crystal	symmetry	measured	method	result
stannite copper magnesium tin selenide	-	density 5.188 g/cm³ (tetragonal, polycrystal, directly measured)	r2SCANh	calculated E_g (direct) 0.90 eV; calculated band gap including spin-orbit coupling 0.85 eV; mass per unit volume 5.08 g/cm^3; energy above the lowest-energy combination of other phases 1 meV atom⁻¹
rhombohedral PbSb₂Te₄	R3̄m	-	HSE	calculated E_g (direct) 0.48 eV
GaSbS4	P2/m	-	HSE	calculated E_g (direct) 1.49 eV
YAM (YAM)	-	-	HSE	calculated E_g (direct) 6.08 eV
tetragonal AgHg₂GaTe₄ (silver mercury gallium telluride)	I4̄2m	-	HSE	calculated E_g (direct) 0.55 eV; calculated band gap including spin-orbit coupling 0.27 eV
monoclinic Mg₂Ge₃O₈	C2/m	-	HSE	calculated E_g (direct) 5.60 eV
GaSiO3	C2/c	-	r2SCANh	calculated E_g (direct) 5.48 eV; mass per unit volume 3.23 g/cm^3; energy above the lowest-energy combination of other phases 60 meV atom⁻¹
monoclinic SbO(PO₄)	C2/c	-	HSE	calculated E_g (direct) 4.86 eV; calculated band gap including spin-orbit coupling 4.87 eV; mass per unit volume 4.41 g/cm^3; energy above the lowest-energy combination of other phases -101 meV atom⁻¹